Calculated properties

## transition state of the gas-phase reaction CH3C(O)OH + SiH(OSiH3)3 → H2 + Si(OSiH3)3(OC(O)(CH3)), singlet path; second reactant: a molecular model of a hydride; surface modeled: silica
ωB97X-D3(BJ) results
magnitude of the imaginary wavenumber: 477 cm⁻¹
q_Hirshfeld (first reactant fragment): 0.23 e

## polar orthorhombic Hf0.5Zr0.5O2 (space group 29) with cation-site Sc at 12.5% and compensating O vacancies on 3.12% of the O sublattice, (111) layer biaxially strained by -2%, one Hf14Zr14Sc4O62 quasirandom cell, no configurational averaging
DFT-PBEsol results
remark: not checked against measurements; the polar phase is strongly distorted
unit-cell edge length a: 5.153 angstrom
b-axis lattice parameter: 5.020 angstrom
lattice parameter c: 5.059 angstrom

## Cl-atom loss on electron ionization of gaseous RuCl3(OH) (products: RuCl2(OH)⁺ + Cl + 2 e⁻)
r²SCAN-D4//ωB97X-D3(BJ) results
remark: not checked against measurements
thermochemical onset at 0 K: 11.52 eV

## slab model of the monoclinic HfO2 (-111) surface (P21/c, free-standing, 6 cation layers), bare, doped with 1 Nb for Hf and 1 N for O per 44 Å² cell, dopants in the middle layers
r²SCAN on r²SCAN+rVV10 geometries results
remark: not checked against measurements
solution energy (taking up monoclinic NbON and giving off monoclinic HfO2): 0.545 eV per Nb
magnitude of the dopant-induced change in the vacuum potential step across the slab: 0.06 eV

## Mo2N(001) slab (β phase, Mo/N termination) with MoN(PF3) adsorbed
RPBE//rev-vdW-DF2 results
remark: the same calculation in rev-vdW-DF2 missed its lab check
formation energy relative to Mo(s), HF(g), PH3(g), NH3(g) and H2(g): -0.08 eV

## amorphous gallium zinc oxide (Ga:Zn = 2:1 in atomic ratio) with interstitial oxygen, site with a peroxide configuration at q = 0, O–Ga = 1.90 Å and O–Zn = 2.15, 2.31 Å on one O, O–Zn = 2.01, 2.04 Å on the other
DFT-r2SCAN results
remark: a learned potential made the glass; not checked against measurements, and a related check on crystals missed; one site in one model
(0/-2) charge transition level above the VBM: 0.47 eV

## gaseous SnCl4, name: tin tetrachloride
ωB97M-V//ωB97X-D3(BJ) results
remark: not checked against measurements
vertical ionization energy: 12.17 eV
adiabatic ionization energy: 11.27 eV
VEA: 1.24 eV
adiabatic electron affinity EA_ad: 2.43 eV
anion vertical electron detachment energy (VEDE): 3.70 eV

## amorphous Si3N4 surface with NH2 and NH densities of 4.3 and 4.3 nm⁻², respectively, bearing Mo(cht)(CO)2* formed from Mo(cht)(CO)3 by CO elimination, H2 adsorbed, lateral cell area: 1.16 nm²
transition-state theory on HSE06-D3(BJ)//r²SCAN+rVV10 results
remark: not checked against measurements; one patch of a glass that a learned potential made; the slab has a lower form
log10 of the rate constant for non-dissociative desorption in s⁻¹ at 350 °C: 13.1
log10 of the rate constant for non-dissociative desorption in s⁻¹ at 450 °C: 13.0

## Ga-Zn-O in the amorphous phase (Ga:Zn at. ratio 5:1), Ga atom (bonded to 5 O at 1.84 to 2.11 Å), sample 1, generated by quenching, no defect introduced
LAK on r²SCAN geometries results
remark: such values missed their lab check; a learned potential made the glass
C_Q (e²qQ/h) of ⁷¹Ga: 13.9 MHz

## otherwise H-passivated Si(001)-2×1 surface, reaction NH3(g) → NH2* + H* (dissociative adsorption; NH2 goes to the Si atom and H to the Ge atom) at the two atoms of one dimer (bare Si and bare Ge), 2.36 nm² slab cell
r²SCAN+rVV10 results
remark: not checked against measurements
adsorption energy of the reactant before it reacts (negative values mean binding): -1.46 eV
reaction energy ΔE, separated reactants → product: -2.09 eV

## loss of neutral OH on electron ionization of gas-phase P(OH) to leave P⁺ and 2 free electrons
PBE0-D3(BJ)//ωB97X-D3(BJ) results
remark: not checked against measurements
thermochemical onset at 0 K: 14.28 eV

## F-43m SiGe host with indium incorporated at 3.7% of the germanium lattice positions (8.7×10²⁰ cm⁻³), ordered alloy supercell, periodic charge-neutral doping, pristine r2SCAN lattice constants, SOC not included
TASK on r²SCAN geometries results
remark: not checked against measurements
energy of the VBM above the Fermi level for the undoped host at the same hole concentration, assuming rigid bands: 0.364 eV
N(EF) of the undoped host with rigid bands at the same hole concentration: 3.9e+21 per eV per cm³